{"formula": "amorphous InGaZnO4 of low density (5.24 g/cm³)", "case": "Zn atom (bonded to 4 O; to 5 O without the defect; 2.61 Å from the defect) at an O vacancy holding one H (charge -1; as H on metal; the missing O was bonded to 2 Ga and 1 Zn; nearest metals Ga at 2.0 Å, Ga at 2.2 Å, In at 2.6 Å, Zn at 2.6 Å and Ga at 3.3 Å)", "xc": "r2SCAN meta-GGA", "remark": "not checked against measurements; a learned potential made the glass; it may ionize in a larger cell; metals trap two of the electrons, and in HSE06 such forms are almost never as stable as charge +1; without the cell's charged background, about 0.2 eV higher per unit of positive charge; with the core hole its sign may differ", "initial-state Zn 1s binding energy relative to the average for zinc in the defect-free film [eV]": 0.39, "Zn 1s binding energy shift without final-state effects, relative to the same atom in the absence of the defect [eV]": 0.19}